## LiSrLaF₆ (P3)
r2SCAN results
n-type DOS effective mass: 42 mₑ
effective density of states in the conduction band at 300 K: 6.9e+21 cm^-3
splitting between the lowest and second-lowest conduction bands: 0.04 eV
effective mass of a hole (m*h): 4.7 mₑ
hole DOS mass mdh: 5.1 mₑ
Nv at 300 K: 2.9e+20 cm^-3

## LiNd₂HO₃ (Immm)
r2SCAN results
n-type DOS effective mass: 0.86 mₑ
effective density of states in the conduction band at 300 K: 2e+19 cm^-3
splitting between the lowest and second-lowest conduction bands: 0.84 eV
effective mass of a hole (m*h): 0.94 mₑ
hole DOS mass mdh: 2.5 mₑ
Nv at 300 K: 9.8e+19 cm^-3

## C₆H₉ClN₂O₆P₂ (P1̄)
r2SCAN+rVV10 results
n-type DOS effective mass: 9.8 mₑ
effective density of states in the conduction band at 300 K: 7.7e+20 cm^-3
splitting between the lowest and second-lowest conduction bands: 0.21 eV
effective mass of a hole (m*h): 5.7 mₑ
hole DOS mass mdh: 5.4 mₑ
Nv at 300 K: 3.1e+20 cm^-3

## Na3Pu3TeS8 (R-3m)
r2SCAN results
n-type DOS effective mass: 19 mₑ
effective density of states in the conduction band at 300 K: 2.1e+21 cm^-3
energy offset of the next same-spin conduction band: 0.00 eV
separation between the spin-up and spin-down conduction band minima: 0.27 eV
hole DOS mass mdh: 20 mₑ
Nv at 300 K: 2.3e+21 cm^-3